Q: What does HISS give for CaAg4P2 in Cmmm (at 10 GPa)?
A: The calculated band gap is 0.00 eV.

Q: What does PET-OMAD-S (machine-learned potential) give for In3AlAs3P in Pmm2?
A: The highest zone-centre vibration of the computed cell is 371.9 cm⁻¹ and the energy of mixing from In3AlP4 and In3AlAs4 in the Pmm2 structure is 1.099 meV/atom.

Q: What does DD-r²SCANH give for Cu<sub>2</sub>CdSiTe<sub>4</sub> in I-42m (lattice parameters set to Cu<sub>2</sub>ZnSiTe<sub>4</sub> values)?
A: The calculated smallest direct gap is 1.473 eV.

Task: estimate the HSE06 hybrid DFT result for CsMgAuTe<sub>2</sub> in Cmme.
Answer: calculated smallest direct gap 3.144 eV

Q: What does r2SCAN meta-GGA give for RbTlSe in R3m (lattice parameters set to RbTlS values)?
A: The calculated band gap is 1.71 eV.

Q: What does optPBE-vdW give for Ga<sub>3</sub>Al<sub>3</sub>P<sub>2</sub>As<sub>4</sub> in P3m1?
A: The hole mass (harmonic mean over directions) is 0.183 m_e.

Q: What does PET-OMat-S (machine-learned potential) give for Ag<sub>10</sub>CoNi in I4/mmm?
A: The elastic constant C44 is 41.58 GPa, the Poisson's ratio (Hill average) is 0.368, the longitudinal speed of sound in a polycrystal is 3.650 km/s, the transverse speed of sound in a polycrystal is 1.669 km/s and the elastic Debye temperature is 219.3 K.

Q: What does HSE06 hybrid DFT give for InAl<sub>5</sub>As<sub>3</sub>P<sub>3</sub> in P3m1 ((0001) in-plane biaxial strain of -2%)?
A: The calculated smallest direct gap is 1.955 eV, the energy relative to the unstrained cell is 10.10 meV/atom and the mean in-plane stress, positive in tension is -3.690 GPa.

Q: What does HSE06 hybrid DFT give for InAlSb2 in Pmm2?
A: The calculated smallest direct gap is 1.119 eV.

Task: estimate the AM05 result for Sr<sub>3</sub>ZnO<sub>4</sub> in Cmmm.
Answer: formation energy -2.38 eV/atom

Task: estimate the PET-OMat-S (machine-learned potential) result for Cr7Ge in Pm-3 (+1% biaxial strain in the (001) plane).
Answer: volume 12.0 Å³/atom

Q: What does HSE06 hybrid DFT give for NaBaZr<sub>2</sub>O<sub>6</sub> in P4/mmm?
A: The volume is 14.5 Å³/atom.